Computed values

Q: What does r2SCAN meta-GGA give for Ca2NF (Fd-3m)?
A: The band gap's slope at 300 K (by thermal expansion) is -0.16 meV/K, the band gap's zero point shift (by thermal expansion) is -25 meV and the band gap's shift at 300 K (by thermal expansion) is -54 meV.

Q: What does r2SCAN meta-GGA give for BiPdSbO6 (P-31c)?
A: The highest phonon frequency is 668 cm-1, the mean phonon frequency is 359 cm-1, the Debye temperature of the mean phonon frequency is 689 K, the widest phonon gap is 127 cm-1, the zero point energy is 66.8 meV/atom and the isochoric specific heat at 298 K is 0.319 J/(g K).

Q: What does r²SCAN+rVV10 give for stannic sulfide (R-3m)?
A: The mean linear thermal expansion at 300 K is 11.2 ppm/K, the mean linear thermal expansion from 300 to 1000 K is 11.8 ppm/K, the fully quasi harmonic thermal expansion at 300 K is 12.4 ppm/K, the mean Gruneisen parameter at 300 K is 0.50, the thermal pressure at 300 K is 0.81 MPa/K and the zero point swelling is 0.44 % of volume.

Task: estimate the r²SCAN+rVV10 result for Sr2CaSe3 (Immm).
Answer: rms displacement along one axis at 298 K (Sr) 0.094 Å, rms displacement along one axis at 298 K (Ca) 0.101 Å and rms displacement along one axis at 298 K (Se) 0.094 Å

Task: estimate the r2SCAN meta-GGA result for silver sesquioxide (Fdd2).
Answer: highest phonon frequency 614 cm-1, highest longitudinal phonon frequency at gamma 614 cm-1, mean phonon frequency 339 cm-1, Debye temperature of the mean phonon frequency 650 K, widest phonon gap 96 cm-1 and zero point energy 63.0 meV/atom

Task: estimate the r2SCAN meta-GGA result for Ba4SnF10 (I4/m).
Answer: percent change of axes for 1 percent of volume (a) 0.34 and percent change of axes for 1 percent of volume (c) 0.33

Task: estimate the r²SCAN with spin–orbit coupling result for electron transport in TiSn7O16 (Immm).
Answer: highest power factor over relaxation time (with a coefficient of at least 100 microvolt per K, 300 K) 2.1 ×10¹⁰ W/(m K² s) and highest power factor over relaxation time (with a coefficient of at least 100 microvolt per K, 600 K) 6.7 ×10¹⁰ W/(m K² s)

Q: What does PBEsol on HSE06 bands with spin–orbit coupling give for p-type transport in chalcopyrite CuBS2 (remark: The power factor isn't converged with the carriers' mesh of wavevectors)?
A: The conductivity mass at 300 K (a) is 0.91 m_e and the conductivity mass at 300 K (c) is 0.73 m_e.

Task: estimate the HSE06 hybrid DFT result for gadolinium disilicate (Pnma).
Answer: electronic permittivity 3.07, refractive index 1.75, birefringence 0.015, reflectance below the gap 0.075 and electronic polarisability 14.2 Å³ per formula unit

Task: estimate the r2SCAN meta-GGA result for Na2H4Te2O7 (P-1) (remark: without LO-TO splitting).
Answer: highest zone-center phonon frequency 3389 cm⁻¹

Q: What does r2SCAN meta-GGA give for AgP2O6 (Cmcm)?
A: The formation energy is -1.8 eV per atom.

Q: What does r²SCAN with spin–orbit coupling give for electrons in MgZn2N2 (P-3m1) (remark: The undoped crystal's own electrons and holes change the coefficient by 10 μV/K or more up to 10¹⁸ per cm³ at 900 K, and the second set's often at heavier doping and lower temperature too. Those values hang on the gap, and on giving electrons and holes the same relaxation time. r2SCAN usually makes a gap too narrow. HSE06 gives these bands a gap of 1.45 eV)?
A: The Seebeck coefficient at 600 K (doping 1e+18 per cm³) is -310 μV/K, the Seebeck coefficient at 600 K (doping 1e+19 per cm³) is -139 μV/K and the Seebeck coefficient at 600 K (doping 1e+20 per cm³) is -48 μV/K.

Q: What does r2SCAN meta-GGA give for Cd4Be3Si3O12Se (P-43n)?
A: The static dielectric constant is 8.

Task: estimate the r²SCAN+rVV10 result for La4N2Te2Se (C2/m) (at 300 K).
Answer: lattice thermal conductivity (a) 2.2 W/(m K), lattice thermal conductivity (b) 4.5 W/(m K) and lattice thermal conductivity (c) 1.8 W/(m K)

Q: What does r²SCAN+U give for Mg2MnSbO6 (P1)?
A: The rms displacement along one axis at 0 K (Mg) is 0.049 Å, the rms displacement along one axis at 0 K (Mn) is 0.037 Å, the rms displacement along one axis at 0 K (Sb) is 0.028 Å and the rms displacement along one axis at 0 K (O) is 0.052 Å.

Task: estimate the r2SCAN meta-GGA result for Ruddlesden–Popper Li2SrTa2O7 (Cmcm) (remark: without LO-TO splitting).
Answer: highest zone-center phonon frequency 923 cm⁻¹